First-principles data

Task: estimate the PET-OMat-S (machine-learned potential) result for hexagonal antiperovskite LiBa₃N.
Answer: volume 41.2 Å³/atom